DFT (r2SCAN) run on tetragonal CrMn2Rh12Ti in I4/mmm finished: net magnetic moment μ = 0.5 μB per atom
hybrid DFT (HSE06) run on tetragonal AlGaMn2N in P4/mmm finished: net magnetic moment μ = 1.5 μB per atom
vdW-DF-cx run on NbMn2Te6 in C2/m, +1.6% biaxial strain in the (010) plane finished: net magnetic moment μ = 0.5 μB per atom
DFT (PBEsol) run on orthorhombic Gd2GeNi8Si in Immm finished: net magnetic moment μ = 1.2 μB per atom
MN15-L run on rutile vanadium(IV) oxide in P42/mnm finished: net magnetic moment μ = 0.3 μB per atom
mBEEF run on orthorhombic BiNi2O8Sb in Immm, with the lattice vectors of Fe2BiSbO8 finished: net magnetic moment μ = 0.0 μB per atom
HSEsol run on BaMnOsO6 in P312 finished: net magnetic moment μ = 0.3 μB per atom
hybrid DFT (HSE06) run on rhombohedral F6RhZn in R-3 finished: net magnetic moment μ = 0.1 μB per atom
TM run on tetragonal Pt2Ta5V in P-4m2, antiferromagnetic order between adjacent (110) planes finished: net magnetic moment μ = 0.0 μB per atom
PBEsol+SOC run on MnFe in P4/nmm finished: net magnetic moment μ = 1.5 μB per atom
DFT (PBEsol) run on orthorhombic CuNi in Pmma, with the lattice vectors of CuPt finished: net magnetic moment μ = 0.2 μB per atom
PBEsol+SOC run on trigonal Mg2NiO3 in P-3m1 finished: net magnetic moment μ = 0.3 μB per atom
DFT (r2SCAN) run on orthorhombic Al4Co5IrTiW in Pmmm finished: net magnetic moment μ = 0.3 μB per atom
DFT (PBEsol) run on Sr2Fe2O5 in Pbcm, +1.6% uniaxial strain along [010] finished: net magnetic moment μ = 0.9 μB per atom
DFT (PBEsol) run on tetragonal Ir2MnTa in P4/mmm, spiral magnetic structure, 120° turn angle (remark: doubtful) finished: net magnetic moment μ = 0.0 μB per atom
r2SCAN+rVV10 run on tetragonal CaIn4V2 in I4/mmm, with the lattice vectors of CaTi2In4 finished: net magnetic moment μ = 0.6 μB per atom
DFT (LDA) run on monoclinic BaI4V in P2/m, parallel spin alignment finished: net magnetic moment μ = 0.5 μB per atom
DFT (r2SCAN) run on tetragonal Ba2CuFeO3S in P4/nmm, with the lattice vectors of Sr2CuFeO3S finished: net magnetic moment μ = 0.6 μB per atom
hybrid DFT (HSE06) run on MgVO3 in Cmcm, +2.4% biaxial strain in the (100) plane, other dimensions held finished: net magnetic moment μ = 0.2 μB per atom
M06-SX run on CaMn2O5 in Pmmn, +3% uniaxial strain along [001] finished: net magnetic moment μ = 0.0 μB per atom
DFT (PBEsol) run on Ce2Cu2Cd in Immm finished: net magnetic moment μ = 0.3 μB per atom
DFT (PBEsol) run on orthorhombic CrSbTi in Pnma finished: net magnetic moment μ = 0.0 μB per atom
DFT (PBEsol) run on cubic Mn4ScTi in F-43m, UUDD spin arrangement finished: net magnetic moment μ = 0.0 μB per atom
HSE12 run on MnSn2TaO8 in Cmmm finished: net magnetic moment μ = 0.3 μB per atom
AM05 run on trigonal CoCu2Pt2 in P-3m1, +2.4% uniaxial strain parallel to [0001] finished: net magnetic moment μ = 0.4 μB per atom
DFT (LDA) run on tetragonal MgMnNZn2 in P4/mmm, with the lattice vectors of MgMnNi2N finished: net magnetic moment μ = 0.2 μB per atom
hybrid DFT (HSE06) run on CrNiPd6 in P4/mmm (remark: not the ground state; doubtful: the run may have ended in a false, metastable or unconverged electronic or spin state) finished: net magnetic moment μ = 0.7 μB per atom
mBEEF run on monoclinic Fe3Ni4Ta2 in C2/m finished: net magnetic moment μ = 0.9 μB per atom
r2SCAN+SOC run on β-diuranium trinitride finished: net magnetic moment μ = 0.5 μB per atom
DFT (r2SCAN) run on Fe5PtNi2 in I4/mmm finished: net magnetic moment μ = 2.1 μB per atom
DFT (r2SCAN) run on MnFeCoNi in R3m finished: net magnetic moment μ = 2.0 μB per atom [experimental value: MnFeCoNi (fcc, Fm-3m): saturation moment per atom 0.19 μB (as-cast, not at 0 K)]
optB86b-vdW run on trigonal Mo2S10Sn2V in P-3m1 finished: net magnetic moment μ = 0.1 μB per atom